Calculated properties

| compound | symmetry | theory | result |
|---|---|---|---|
| LaCo6Sn4 | P-6m2 | DFT-r2SCAN | shortest Co–Co distance 2.41 angstrom; NN Co–Sn separation 2.55 angstrom; NN La–Sn separation 3.19 angstrom |
| Ac4O4Se3 | Amm2 | DFT-HSE06 | theoretical bandgap 2.29 eV |
| Y5Fe2Bi | I4/mcm | DFT-r2SCAN | C11 99.8 GPa; C12 36.8 GPa; C13 38.5 GPa; C33 67.8 GPa; C44 39.2 GPa; C66 34.8 GPa |
| Li3PrSb2 | P-3m1 | DFT-r2SCAN | zz component of the Sb electric-field-gradient tensor in its principal axis system 0.99 ×10²¹ V/m²; Sb quadrupolar asymmetry parameter ηQ 0.00; Sb NQCC (absolute value) 12.9 MHz; highest nuclear quadrupole resonance frequency of antimony 3.88 MHz |
| K2ZrS3 | Cmcm | r2SCAN + SOC | spin splitting ΔEVB 0.00 meV; VB spin-splitting coefficient α 0.00 eV Å; magnitude of the conduction-band spin splitting 0.00 meV; k-linear conduction-band spin-splitting coefficient 0.00 eV Å |
| Sr4InSn3 | Pmm2 | DFT-r2SCAN | ε″ (interband, 3 eV) 10; ε″ (interband, 5 eV) 5.2 |
| Zr4GeTe4 | C2/m | r2SCAN+rVV10 | per-atom electron population of the occupied Zr(4d) states 3.1; zirconium 4d band centre (filled states only, Fermi level at zero) -2.76 eV; per-atom electron population of the occupied Ge(4s) states 1.3; germanium 4s band centre (filled states only, Fermi level at zero) -9.29 eV; per-atom electron population of the occupied Ge(4p) states 3.1; germanium 4p band centre (filled states only, Fermi level at zero) -3.05 eV |
| Ag2Au | Immm | DFT-r2SCAN | wavelength of the dip in R(λ) 420 nm; R_min at the reflectivity dip 30 % |
| MgBi2 | P4/nmm | r2SCAN+rVV10 | ε″ (interband, 0.5 eV) 205; ε″ (interband, 0.75 eV) 75; ε″ (interband, 1 eV) 32; ε″ (interband, 1.25 eV) 18; ε″ (interband, 1.5 eV) 11; ε″ (interband, 2 eV) 8.5 |
| Na2Cd2OsO6 | C2/m | DFT-r2SCAN | mh* along b 0.70 mₑ; a-axis hole mass mh,a 0.71 mₑ; effective mass of holes along c* 22 mₑ |
| CrTiSbO6 | P42nm | r2SCAN+U | AFM–PM transition temperature TN 5.3 K; T_MFA 8.2 K; paramagnetic Curie temperature θp -18 K; magnon band width 1.8 meV; spin-wave velocity along the fastest direction 0.92 km/s; slowest magnon speed 0.61 km/s |
| NiAs-type NiBi | P63/mmc | DFT-r2SCAN | hyperbolic spectral bandwidth Δ(ħω) 0.00 eV; average interband ε₂ between 800 and 2500 nm 43 |